First-principles data

[r2SCAN+rVV10] hydroxylated α-cristobalite SiO2(101) (single silanols, 4.9 OH/nm²), V atom (in ClHO2V; bonded to 2 O and Cl, and to O of the surface) of the adsorbed product of the step O-VOCl2* + H2O → O-VOCl(OH)* + HCl (earlier: VOCl3 binds at O-H and loses Cl as HCl), coverage 0.61 × 10¹⁴ cm⁻² (remark: the product may have lower forms): shortest V–O bond length = 1.57 angstrom, longest V–O bond length = 1.76 angstrom, internuclear distance of the vanadium-chlorine bond = 2.16 angstrom, adsorbate–substrate bond distance d(V–O) = 1.75 angstrom, vertical position with respect to the top non-H surface atom prior to adsorption = 1.5 angstrom